Calculated properties

a-InGaZnO4 cooled at a rate of 270 × 10¹² K/s, O atom (bonded to 1 In, 1 Ga and 1 Zn; 2.66 Å from the defect) at an O vacancy (charge 0; the missing O was bonded to 2 In and 2 Zn; nearest metals Zn at 1.7 Å, In at 1.9 Å, In at 2.1 Å, Zn at 2.6 Å and Zn at 3.2 Å) | r²SCAN (remark: such values missed their lab check; a learned potential made the glass) | quadrupole coupling C_Q of ¹⁷O: 5.34 MHz | field-gradient asymmetry η: 0.56
amorphous InGaZnO_x (In/Ga/Zn molar ratio 1/1/4), O atom (bonded to 1 Ga and 3 Zn; 2.81 Å from the defect) at interstitial H (charge -1; as H on metal; nearest metals Zn at 1.7 Å, Zn at 1.8 Å, Zn at 2.2 Å, Zn at 2.7 Å and Zn at 2.9 Å) | LAK on r²SCAN geometries (remark: such values missed their lab check; a learned potential made the glass; usually not the lowest form at this charge) | quadrupole coupling C_Q of ¹⁷O: -1.28 MHz
amorphous In-Ga-O with In:Ga = 1:2, O atom (bonded to 1 In and 2 Ga; to 3 Ga without the defect; 1.99 Å from the defect) at an O vacancy (charge +2; the missing O was bonded to 2 In and 1 Ga; nearest metals Ga at 2.1 Å, In at 2.4 Å, In at 2.7 Å, Ga at 3.0 Å and Ga at 3.4 Å) | r²SCAN (remark: such values missed their lab check; a learned potential made the glass) | quadrupole coupling C_Q of ¹⁷O: 6.50 MHz | field-gradient asymmetry η: 0.32
non-crystalline Ga2O3, O atom (bonded to 3 Ga; to 2 Ga without the defect; 3.65 Å from the defect) at interstitial H (charge -1; as a hydroxyl; nearest metals Ga at 2.5 Å, Ga at 2.5 Å, Ga at 2.6 Å, Ga at 2.7 Å and Ga at 2.7 Å) | HSE06 on r²SCAN geometries (remark: such values missed their lab check; a learned potential made the glass; metals trap two of the electrons, and in HSE06 such forms are almost never as stable as charge +1; includes a lasting rearrangement of the glass) | quadrupole coupling C_Q of ¹⁷O: 4.99 MHz
amorphous InGaZnO_x (In/Ga/Zn molar ratio 3/1/2), O atom (bonded to 2 In and 1 Zn; to 3 In and 1 Zn without the defect; 2.61 Å from the defect) at an O vacancy holding two H (charge 0; as two H on metals; the missing O was bonded to 2 In and 1 Ga; nearest metals Ga at 1.8 Å, In at 2.1 Å, In at 2.4 Å, Ga at 3.4 Å and Zn at 3.5 Å) | r²SCAN (remark: such values missed their lab check; a learned potential made the glass) | quadrupole coupling C_Q of ¹⁷O: 4.84 MHz | field-gradient asymmetry η: 0.21
amorphous InGaZnO_x (In/Ga/Zn molar ratio 2/1/1), O atom (bonded to 2 In and 1 Ga at 1.84 to 2.15 Å), melt-quench model no. 3, without defects | r²SCAN with semicore states (remark: such values missed their lab check; a learned potential made the glass) | quadrupole coupling C_Q of ¹⁷O: 5.75 MHz
amorphous Ga-Zn-O with Ga:Zn = 1:5, O atom (bonded to 1 Ga and 2 Zn at 1.84 to 1.98 Å), melt-quench model no. 2, without defects | LAK on r²SCAN geometries (remark: such values missed their lab check; a learned potential made the glass) | quadrupole coupling C_Q of ¹⁷O: 3.76 MHz
amorphous In-Ga-O with In:Ga = 1:1, O atom (bonded to 2 In and 2 Ga at 1.87 to 2.48 Å), melt-quench model no. 1, without defects | LAK on r²SCAN geometries (remark: such values missed their lab check; a learned potential made the glass) | quadrupole coupling C_Q of ¹⁷O: -3.13 MHz
amorphous InGaZnO_x (In/Ga/Zn molar ratio 1/2/1), O atom (bonded to 2 In and 2 Zn; 3.22 Å from the defect) at an O vacancy holding two H (charge +2; as one H on metal and a hydroxyl; the missing O was bonded to 1 In, 2 Ga and 1 Zn; nearest metals Zn at 1.8 Å, In at 2.0 Å, Ga at 2.4 Å, Ga at 2.8 Å and Ga at 3.2 Å) | HSE06 on r²SCAN geometries (remark: such values missed their lab check; a learned potential made the glass; includes a lasting rearrangement of the glass; the sign means little, as η is near 1) | quadrupole coupling C_Q of ¹⁷O: -2.23 MHz
amorphous InGaZnO_x (In/Ga/Zn molar ratio 5/1/3), O atom (bonded to 2 In and 1 Zn; to 2 In and 2 Zn without the defect; 2.71 Å from the defect) at an O vacancy (charge +2; the missing O was bonded to 1 Ga and 2 Zn; nearest metals Zn at 2.4 Å, Ga at 2.5 Å, Zn at 2.7 Å, Zn at 3.0 Å and Zn at 3.4 Å) | HSE06 on r²SCAN geometries (remark: such values missed their lab check; a learned potential made the glass; includes a lasting rearrangement of the glass) | quadrupole coupling C_Q of ¹⁷O: 5.12 MHz
amorphous In-Ga-Zn oxide (In:Ga:Zn = 4:2:3), O atom (bonded to 3 In at 2.08 to 2.16 Å), defect-free, quenched sample 3 | r²SCAN (remark: such values missed their lab check; a learned potential made the glass; the sign means little, as η is near 1) | quadrupole coupling C_Q of ¹⁷O: 3.70 MHz | field-gradient asymmetry η: 0.96
amorphous In-Ga-Zn oxide (In:Ga:Zn = 3:1:1), O atom (bonded to 2 In, 1 Ga and 1 Zn at 2.05 to 2.12 Å), defect-free, quenched sample 3 | r²SCAN (remark: such values missed their lab check; a learned potential made the glass) | quadrupole coupling C_Q of ¹⁷O: 1.90 MHz | field-gradient asymmetry η: 0.78
amorphous InGaZnO_x (In/Ga/Zn molar ratio 5/1/6), O atom (bonded to 3 In and 1 Zn at 2.08 to 2.27 Å), melt-quench model no. 3, without defects | LAK on r²SCAN geometries (remark: such values missed their lab check; a learned potential made the glass) | quadrupole coupling C_Q of ¹⁷O: 1.79 MHz
amorphous InGaZnO_x (In/Ga/Zn molar ratio 1/3/2), O atom (bonded to 1 In and 2 Ga; 2.93 Å from the defect) at an O vacancy holding one H (charge +1; as H on metal; the missing O was bonded to 1 In, 1 Ga and 1 Zn; nearest metals Zn at 1.8 Å, In at 2.2 Å, Ga at 2.7 Å, Zn at 3.3 Å and Zn at 3.7 Å) | r²SCAN (remark: such values missed their lab check; a learned potential made the glass) | quadrupole coupling C_Q of ¹⁷O: 4.90 MHz | field-gradient asymmetry η: 0.46
amorphous Ga-Zn-O with Ga:Zn = 1:2, O atom (bonded to 1 Ga and 2 Zn; 3.19 Å from the defect) at an O vacancy (charge +2; the missing O was bonded to 1 Ga and 2 Zn; nearest metals Zn at 2.5 Å, Zn at 2.5 Å, Ga at 2.9 Å, Ga at 3.1 Å and Ga at 3.4 Å) | r²SCAN (remark: such values missed their lab check; a learned potential made the glass; includes a lasting rearrangement of the glass) | quadrupole coupling C_Q of ¹⁷O: 4.75 MHz | field-gradient asymmetry η: 0.21
amorphous In-Ga-Zn oxide (In:Ga:Zn = 2:2:1), O atom (bonded to 2 In, 1 Ga and 1 Zn at 1.82 to 2.37 Å), defect-free, quenched sample 2 | r²SCAN (remark: such values missed their lab check; a learned potential made the glass) | quadrupole coupling C_Q of ¹⁷O: 2.72 MHz | field-gradient asymmetry η: 0.33
amorphous InGaZnO_x (In/Ga/Zn molar ratio 1/3/6), O atom (bonded to 1 Ga and 2 Zn; to 1 Ga and 3 Zn without the defect; 1.42 Å from the defect) at an O vacancy (charge +2; the missing O was bonded to 1 Ga and 3 Zn; nearest metals Ga at 2.1 Å, Zn at 2.4 Å, Zn at 2.4 Å, Zn at 2.6 Å and Zn at 2.9 Å) | HSE06 on r²SCAN geometries (remark: such values missed their lab check; a learned potential made the glass; includes a lasting rearrangement of the glass) | quadrupole coupling C_Q of ¹⁷O: 4.82 MHz
amorphous In-Ga-O with In:Ga = 3:1, O atom (bonded to 2 In and 1 Ga; 2.41 Å from the defect) at interstitial H (charge -1; as a hydroxyl; nearest metals In at 2.6 Å, In at 2.7 Å, In at 2.8 Å, In at 2.9 Å and In at 3.1 Å) | LAK on r²SCAN geometries (remark: such values missed their lab check; a learned potential made the glass; it may ionize in a larger cell; metals trap two of the electrons, and in HSE06 such forms are almost never as stable as charge +1) | quadrupole coupling C_Q of ¹⁷O: 4.81 MHz
amorphous In-Zn-O with In:Zn = 1:3, O atom (of a hydroxyl; neighbours Zn at 1.97 Å (which has 4 O), Zn at 1.99 Å (5 O), Zn at 2.02 Å (3 O); H at 1.014 Å; 1.01 Å from the defect) at interstitial H (charge -1; as a hydroxyl; nearest metals Zn at 2.2 Å, Zn at 2.3 Å, Zn at 2.4 Å, Zn at 2.6 Å and In at 2.8 Å) | r²SCAN (remark: such values missed their lab check; a learned potential made the glass; it may ionize in a larger cell; metals trap two of the electrons, and in HSE06 such forms are almost never as stable as charge +1) | quadrupole coupling C_Q of ¹⁷O: -3.10 MHz | field-gradient asymmetry η: 0.69
amorphous In-Ga oxide (In:Ga = 1:5), O atom (bonded to 3 Ga at 1.82 to 1.89 Å), defect-free, quenched sample 2 | LAK on r²SCAN geometries (remark: such values missed their lab check; a learned potential made the glass) | quadrupole coupling C_Q of ¹⁷O: 5.34 MHz
amorphous InGaZnO_x (In/Ga/Zn molar ratio 4/1/1), O atom (bonded to 2 In, 1 Ga and 1 Zn; 2.94 Å from the defect) at an O vacancy (charge +2; the missing O was bonded to 2 In, 1 Ga and 1 Zn; nearest metals Ga at 2.3 Å, In at 2.3 Å, In at 2.5 Å, Zn at 2.7 Å and In at 3.6 Å) | r²SCAN (remark: such values missed their lab check; a learned potential made the glass; includes a lasting rearrangement of the glass; the sign means little, as η is near 1) | quadrupole coupling C_Q of ¹⁷O: -2.75 MHz | field-gradient asymmetry η: 0.96
amorphous InGaZnO_x (In/Ga/Zn molar ratio 2/1/2), O atom (bonded to 3 Zn at 1.90 to 1.94 Å), melt-quench model no. 3, without defects | LAK on r²SCAN geometries (remark: such values missed their lab check; a learned potential made the glass) | quadrupole coupling C_Q of ¹⁷O: 2.62 MHz
amorphous InGaZnO_x (In/Ga/Zn molar ratio 10/1/1), O atom (bonded to 4 In; 3.00 Å from the defect) at an O vacancy holding one H (charge +1; as H on metal; the missing O was bonded to 3 In; nearest metals In at 2.1 Å, In at 2.2 Å, In at 2.3 Å, In at 3.5 Å and In at 3.8 Å) | LAK on r²SCAN geometries (remark: such values missed their lab check; a learned potential made the glass) | quadrupole coupling C_Q of ¹⁷O: 1.72 MHz
amorphous InGaZnO_x (In/Ga/Zn molar ratio 1/1/2), O atom (bonded to 2 Ga and 1 Zn at 1.81 to 2.12 Å), melt-quench model no. 4, without defects | HSE06 on r²SCAN geometries (remark: such values missed their lab check; a learned potential made the glass) | quadrupole coupling C_Q of ¹⁷O: -4.90 MHz